DFT results

| Formula | Case | Functional | Remark | Mean bond distance of the stretching bonds [Å] | Bond-projected interatomic force constant in Cartesian coordinates [eV/Å²] |
|---|---|---|---|---|---|
| α-cristobalite SiO2(101) slab bearing 4.9 single silanols (≡Si-OH) per square nanometer of surface | band of the symmetric Zr-C stretch of CH bonded to two C and Zr (mixed with the skeletal bend at Zr bonded to five C, two N and O; one mode per cell) at the reacting site after the step O-SiMe3* + ZrCp(NMe2)3 → O-Zr(C5H5)(NMe2)2* + SiMe3(NMe2) (earlier: SiMe3(NMe2) binds at O-H and loses NMe2 as HNMe2), cell area 1.6 nm² | r2SCAN+rVV10 | the product may have lower forms | 2.525 | 3.1 |